Computed values

Crystal & Symmetry & Case & Theory & Mean atomic volume [Å^3/atom] \\
\hline
WTa$_2$Al$_8$ & C2/m & -3% uniaxial strain along [001] & r2SCAN meta-GGA & 15.3 \\
V$_4$Ni & Fmmm & at 12 GPa & r²SCAN+rVV10 & 11.9 \\